DFT results

According to r2SCAN, rock salt AlN with Dy on 25% of the cation sites (stress-free, one quasi-random Al36Dy12N48 cell) (remark: not checked against measurements) has a lattice constant a of 4.370 Å.